First-principles data

pristine Ta(110), surface Ta atom (bonded to 10 Ta, and to Cl and Si of the adsorbate; 0.1 Å above the adsorbate-free surface's top heavy atom; one of 2 alike) beside reacted SiH2Cl2 (split into SiH (on Ta), H (on Ta) and 2 × Cl (on Ta)), θ = 0.81 nm⁻² by r²SCAN ΔSCF on r²SCAN+rVV10 geometries (remark: its lab check passed, but had no case like this; other products may be lower) -> Ta 4f7/2 core-level binding energy (CLBE, Fermi-level reference, aligned to one measured peak) 22.20 eV, Ta 4f7/2 binding energy shift relative to the substrate peak 0.64 eV, Ta 4f7/2 core-level shift excluding final-state screening, relative to the same line of the substrate 0.73 eV, final-state contribution to the Ta 4f7/2 core-level shift relative to the substrate peak -0.09 eV